Calculated properties

DFT (r2SCAN) run on MoCo₃ (space group I4/mmm, #139), in the MoPt₃ lattice (remark: doubtful) finished: mean nearest-neighbour (NN) spacing = 2.746 Å, average Co-site bond length (12 nearest neighbors) = 2.782 Å
DFT (r2SCAN) run on Hg2CdSeTe2 (space group P3m1), on the lattice of Hg2ZnSeTe2 finished: mean nearest-neighbour (NN) spacing = 2.705 Å, average Cd-site bond length (4 nearest neighbors) = 2.692 Å
DFT (PBEsol) run on TiAu (space group Pm-3m), on the lattice of WAu finished: mean nearest-neighbour (NN) spacing = 2.770 Å, average Ti-site bond length (8 nearest neighbors) = 2.770 Å
r²SCAN+D3(BJ) run on C6H4BCl3N2Te (space group C2/m), on the lattice of C6H4BCl3N2Se finished: mean nearest-neighbour (NN) spacing = 1.357 Å, average Te-site bond length (2 nearest neighbors) = 2.008 Å
DFT (r2SCAN) run on Ag₂PbSSe₂ (space group Cmc2₁, #36), in the Ag₂SnSSe₂ lattice finished: mean nearest-neighbour (NN) spacing = 2.543 Å, average Pb-site bond length (4 nearest neighbors) = 2.608 Å
DFT (PBEsol) run on GdCoPb₅ (space group P4/mmm, #123), in the GdCoIn₅ lattice finished: mean nearest-neighbour (NN) spacing = 2.832 Å, average first-shell bond length around the Pb site = 3.098 Å
DFT (r2SCAN) run on Rh₈Cu (space group I4/mmm, #139), under +4.5% shear between [001] and [100] finished: mean nearest-neighbour (NN) spacing = 2.634 Å, shortest bond length from Cu to its first coordination sphere = 2.640 Å, d_max from Cu to its first coordination shell = 2.741 Å
DFT (r2SCAN) run on W₂RuPd₂Si₄ (space group P3m1, #156), in the W₂RuNi₂Si₄ lattice finished: mean nearest-neighbour (NN) spacing = 2.388 Å, average Pd-site bond length (8 nearest neighbors) = 2.452 Å
hybrid DFT (HSE06) run on K₂SnSeTe (space group P2₁/m, #11), uniaxial ε_[010] = +2.25%, ε⊥ = 0 finished: mean nearest-neighbour (NN) spacing = 2.957 Å, shortest bond length from Se to its first coordination sphere = 2.581 Å, d_max from Se to its first coordination shell = 2.581 Å
DFT (r2SCAN) run on Ga₃Al₅PAs₇ (space group Pm, #6), in the In₃Al₅PAs₇ lattice finished: mean nearest-neighbour (NN) spacing = 2.500 Å, average Ga-site bond length (4 nearest neighbors) = 2.519 Å
DFT (r2SCAN) run on CuAsTe (space group Pbcn, #60), in the CuAsSe lattice finished: mean nearest-neighbour (NN) spacing = 2.322 Å, average Te-site bond length (4 nearest neighbors) = 2.469 Å
DFT (r2SCAN) run on In₂LaPt (space group Cmcm, #63), in the Mg₂LaPt lattice finished: mean nearest-neighbour (NN) spacing = 2.894 Å, average In-site bond length (12 nearest neighbors) = 3.221 Å
DFT (r2SCAN) run on Hf2AlC (space group P63/mmc), on the lattice of Ta2AlC finished: mean nearest-neighbour (NN) spacing = 2.345 Å, average Hf-site bond length (3 nearest neighbors) = 2.180 Å
DFT (r2SCAN) run on V6Cu3Ag (space group Amm2), +2% biaxial strain in the (100) plane, other dimensions held finished: mean nearest-neighbour (NN) spacing = 2.567 Å, shortest bond length from Ag to its first coordination sphere = 2.586 Å, d_max from Ag to its first coordination shell = 3.072 Å
DFT (r2SCAN) run on Ta2Re (space group I4/mmm), on the lattice of Ta2Cr finished: mean nearest-neighbour (NN) spacing = 2.706 Å, average Re-site bond length (8 nearest neighbors) = 2.706 Å
hybrid DFT (HSE06) run on SrIn2SnO6 (space group R-3), +1% biaxial strain in the (0001) plane, other dimensions held finished: mean nearest-neighbour (NN) spacing = 2.155 Å, shortest bond length from Sr to its first coordination sphere = 2.582 Å, d_max from Sr to its first coordination shell = 2.582 Å
hybrid DFT (HSE06) run on Fr2TeCl6 (space group Fm-3m), +2.4% biaxial strain in the (110) plane, other dimensions held finished: mean nearest-neighbour (NN) spacing = 2.834 Å, shortest bond length from Te to its first coordination sphere = 2.542 Å, d_max from Te to its first coordination shell = 2.545 Å
hybrid DFT (HSE06) run on CsGaSe₃ (space group Cc, #9), under +4.5% shear between [100] and [010] finished: mean nearest-neighbour (NN) spacing = 2.642 Å, shortest bond length from Cs to its first coordination sphere = 3.679 Å, d_max from Cs to its first coordination shell = 4.126 Å
DFT (PBEsol) run on Cd₄Sn₂S₃Se₃ (space group Cm, #8), in the Pb₄Sn₂S₃Se₃ lattice finished: mean nearest-neighbour (NN) spacing = 2.662 Å, average Cd-site bond length (6 nearest neighbors) = 2.966 Å
DFT (r2SCAN) run on HfZr (space group P6̄m2, #187), biaxially strained by +3% in the (0001) plane, cell otherwise fixed finished: mean nearest-neighbour (NN) spacing = 3.187 Å, shortest bond length from Zr to its first coordination sphere = 3.187 Å, d_max from Zr to its first coordination shell = 3.315 Å
DFT (r2SCAN) run on Sc₄PdCu₂Ga (space group R3̄m, #166), biaxially strained by +1% in the (112̄0) plane, cell otherwise fixed finished: mean nearest-neighbour (NN) spacing = 2.835 Å, shortest bond length from Cu to its first coordination sphere = 2.822 Å, d_max from Cu to its first coordination shell = 3.349 Å
DFT (r2SCAN) run on double perovskite La₂FeCoO₆ (space group R3̄, #148), uniaxial ε_[0001] = -2.25%, ε⊥ = 0 finished: mean nearest-neighbour (NN) spacing = 2.021 Å, shortest bond length from La to its first coordination sphere = 2.434 Å, d_max from La to its first coordination shell = 2.708 Å
DFT (r2SCAN) run on IrAu₅ (space group C2/m, #12) (remark: doubtful: the k-mesh, or the interpolation on it, may be too coarse) finished: mean nearest-neighbour (NN) spacing = 2.820 Å, unit cell dimension a = 12.54 Å, cell length b = 2.822 Å, lattice constant c = 5.916 Å
r²SCAN+D3(BJ) run on C4H9PO4S (space group Pc), +3% uniaxial strain along [001], other dimensions held finished: mean nearest-neighbour (NN) spacing = 1.246 Å, shortest bond length from S to its first coordination sphere = 1.799 Å, d_max from S to its first coordination shell = 1.804 Å
hybrid DFT (HSE06) run on CdBH5 (space group C2/c), -1.5% biaxial strain in the (001) plane, other dimensions held finished: mean nearest-neighbour (NN) spacing = 1.401 Å, shortest bond length from Cd to its first coordination sphere = 1.836 Å, d_max from Cd to its first coordination shell = 1.836 Å
DFT (PBEsol) run on PtCo4Ni3 (space group Pmm2), +2% biaxial strain in the (010) plane, other dimensions held finished: mean nearest-neighbour (NN) spacing = 2.460 Å, shortest bond length from Pt to its first coordination sphere = 2.575 Å, d_max from Pt to its first coordination shell = 2.642 Å
DFT (r2SCAN) run on Ge₅Si₄C₃ (space group Pm, #6), under +3.6% shear between [001] and [010] finished: mean nearest-neighbour (NN) spacing = 1.988 Å, shortest bond length from C to its first coordination sphere = 1.587 Å, d_max from C to its first coordination shell = 2.116 Å
DFT (PBEsol) run on Fe₂CoMn₃Ni₂ (space group R3m, #160), in the Fe₂CoPd₃Ni₂ lattice (remark: doubtful) finished: mean nearest-neighbour (NN) spacing = 2.557 Å, average Mn-site bond length (12 nearest neighbors) = 2.602 Å
DFT (r2SCAN) run on Sn₄S₃Te (space group C2/m, #12), in the Ge₄S₃Te lattice finished: mean nearest-neighbour (NN) spacing = 2.730 Å, average Sn-site bond length (6 nearest neighbors) = 2.790 Å
r²SCAN+D3(BJ) run on AgS₂TaO₇ (space group Cmcm, #63), biaxially strained by +1.6% in the (100) plane, cell otherwise fixed finished: mean nearest-neighbour (NN) spacing = 1.692 Å, shortest bond length from O to its first coordination sphere = 1.491 Å, d_max from O to its first coordination shell = 1.946 Å
DFT (r2SCAN) run on Mg3Pd4Ga2 (space group P-3m1), +2.4% biaxial strain in the (0001) plane, other dimensions held finished: mean nearest-neighbour (NN) spacing = 2.672 Å, shortest bond length from Mg to its first coordination sphere = 2.665 Å, d_max from Mg to its first coordination shell = 3.342 Å
r²SCAN+rVV10 run on MoW3Te8 (space group Imm2), +2% biaxial strain in the (010) plane, other dimensions held finished: mean nearest-neighbour (NN) spacing = 2.739 Å, shortest bond length from W to its first coordination sphere = 2.736 Å, d_max from W to its first coordination shell = 2.741 Å